Simulation summary

| compound | space group | case | theory | result |
|---|---|---|---|---|
| TiHfO4 | P21/c | (10-1) slab | r2SCAN | surface formation energy 1.1 J m⁻² |
| InRhMg | P42/mmc | - | r2SCAN | bulk modulus K 96 GPa |